Simulation summary

DFT (LDA) gives 1T-HfSe2 in P-3m1 an average volume per atom of 23.6 Å3/atom.
DFT (LDA) gives cubic MoO12Re3 in Im-3m an average volume per atom of 13.2 Å3/atom.